compound & symmetry & case & theory & remark & ΔE_sub [eV] \\
\hline
ordered In₀.₅Ga₀.₅P & R3m, no. 160 & Pb substitutional on In (PbIn) (site 1 of 2), 1/8 substitution & PBE+D3 & doubtful: it includes the strain energy of another functional's geometry & 1.52 \\
ordered Si₀.₅Ge₀.₅ & Iba2, no. 45 & Sn substitutional on Ge (SnGe), 1/16 substitution & PET-MAD-S 1.6 (machine-learned potential) & - & 0.34 \\
ordered Sn₀.₅Ge₀.₅C & P3m1, no. 156 & Ga substitutional on Ge (GaGe) (site 2 of 2), 1/8 substitution & PBE+D3(BJ) & doubtful: it includes the strain energy of another functional's geometry & 0.65 \\
full-Heusler VMn₂Al & - & Sn substitutional on Al (Sn_Al), 1/8 substitution & PET-OMat-S (machine-learned potential) & - & 1.27 \\
δ-TiH2 & Fm-3m & F substituting for H, 1 in 16 & SevenNet-l3i5 (machine-learned potential) & - & -2.89 \\
ordered Hf₀.₅Zr₀.₅ & P6̄m2, no. 187 & Nb substitutional on Zr (NbZr), +2% biaxial strain in the (0001) plane, 1/18 doping & PBEsol & - & 0.66 \\
TaMoS₂Se₂ & P6̄m2, no. 187 & Bi substitutional on Ta (BiTa), 1/4 substitution & PET-OMat-S (machine-learned potential) & doubtful: it includes the strain energy of another functional's geometry & 4.89 \\
Be4PdZn & F-43m & Al substituting for Zn, 1 in 4 & LDA & - & -0.55 \\
CdHg₂Te₃ & C2, no. 5 & Ga substitutional on Hg (GaHg), 1/8 substitution & optB86b-vdW & doubtful: it includes the strain energy of another functional's geometry & 0.17 \\
ZrPCl & P3m1 & S substituting for Cl, under +2.4% of biaxial strain in the (0001) plane, 1 in 9 & optB88-vdW & doubtful: it includes the strain energy of another functional's geometry & 1.38 \\
C₃GeSi₆ & Cm, no. 8 & Ga substitutional on C (GaC) (site 1 of 3), 1/9 substitution & PBEsol & - & 0.64 \\
InAl₃C₃ & P6̄m2, no. 187 & Tl substitutional on In (TlIn), 1/4 substitution & r²SCAN & doubtful: it includes the strain energy of another functional's geometry & 0.55 \\
1T-PtSe2 & P-3m1 & As substituting for Se, under +1.6% of biaxial strain in the (0001) plane, 1 in 18 & PBE+D3(BJ) & - & 0.11 \\
Na₄Au₂CSe & Amm2, no. 38 & P substitutional on Se (PSe), 1/4 substitution & MACE-MPA-0 (machine-learned potential) & doubtful: it relaxed to a cell whose proportions differ from the given one's by over 8% & 0.89 \\
Ge₂Si & P2₁/m, no. 11 & As substitutional on Si (AsSi), 1/8 substitution & LDA & doubtful & 0.38 \\
ordered Mg₀.₅Zn₀.₅O & P4̄m2, no. 115 & Al substitutional on Zn (AlZn), 1/8 substitution & PBE+D3(BJ) & doubtful: it includes the strain energy of another functional's geometry & -2.64 \\
TaTeF₂ & P4/mmm, no. 123 & Br substitutional on Te (BrTe), 1/8 substitution & PBEsol & - & -0.77 \\
In₂GaTe₂Se & P3m1, no. 156 & Ge substitutional on Ga (GeGa), 1/4 substitution & PBEsol & - & 0.37 \\
ordered Ge₀.₂₅Si₀.₇₅ & P2/m, no. 10 & P substitutional on Si (PSi) (next to 1 Ge and 3 Si), 1/24 substitution & PET-OMAD-S (machine-learned potential) & - & 0.23 \\
ordered In₀.₇₅Ga₀.₂₅P₀.₇₅As₀.₂₅ & Cm, no. 8 & Cd substitutional on In (CdIn) (site 2 of 3), 1/12 substitution & PBE+D3(BJ) & doubtful: it includes the strain energy of another functional's geometry & 0.90 \\
ordered Hf₀.₅Zr₀.₅N & P4/mmm, no. 123 & Se substitutional on N (SeN) (next to 4 Hf and 2 Zr), 1/16 substitution & SevenNet-l3i5 (machine-learned potential) & - & 3.77 \\
gamma-cuprous iodide & F4̄3m, no. 216 & S substitutional on I (SI), 1/16 substitution & PBE & - & -0.09 \\
TaW₂MoN₄ & P3̄m1, no. 164 & Nb substitutional on Ta (NbTa), 1/4 substitution & rVV10 & doubtful: it includes the strain energy of another functional's geometry & -0.05 \\
4H-germanium & - & substitutional Al impurity (AlGe) (site 2 of 2), 1/32 substitution & PBE & - & 0.26 \\
WMoSi2C4 & P3m1 & Ga substituting for Si (site 1 of 2), 1 in 8 & r2SCAN+SOC & doubtful: it includes the strain energy of another functional's geometry & 1.58 \\
Mg4P2Se & P4/mmm & Bi substituting for Mg (next to 2 P and 2 Se), 1 in 16 & r2SCAN+rVV10 & doubtful: it includes the strain energy of another functional's geometry & 0.87 \\
Ti₂HfCN₂ & P3̄m1, no. 164 & W substitutional on Ti (WTi), 1/8 substitution & PET-OMat-S (machine-learned potential) & - & 2.45 \\
ordered Hf₀.₂₅Ti₁.₇₅N & Amm2, no. 38 & C substitutional on N (CN) (site 1 of 3), 1/8 substitution & PET-OMat-S (machine-learned potential) & - & 1.94 \\
ordered Ta₂Se₀.₅S₀.₅ & - & Br substitutional on S (BrS) in a sheet, 1/4 substitution & PET-OMat-S (machine-learned potential) & - & 1.13 \\
SnSi5Ge6 & Pm & Al substituting for Si (site 4 of 5), 1 in 10 & r²SCAN & - & 0.24 \\
ordered BiSbSe₁.₅Te₁.₅ & - & I substitutional on Te (ITe) (site 2 of 3) in a sheet, 1/6 substitution & SevenNet-0+D3(BJ) (machine-learned potential) & - & -0.63 \\
ZrSiC2 & R3m & In substituting for Si, 1 in 7 & AM05 & doubtful: it includes the strain energy of another functional's geometry & 1.94 \\